Simulation summary

* Co$_3$O(SeO$_4$)(OH)$_4$ (P1): r²SCAN+U density 4.18 g/cm^3
* MgThF$_6$ (Fm$\bar{3}$m): HSE calculated direct gap E$_g$^dir 9.18 eV